Simulation summary

At the r2SCAN meta-GGA level, sigma-9 (114)[1-10] symmetric tilt grain boundary in bcc W containing S (most stable site, one solute atom per 0.85 nm²) shows a shortest S-W distance from the solute of 2.34 Å, a Bader charge of the S solute of -1.21 e and a Voronoi volume of the S solute of 14.4 Å³.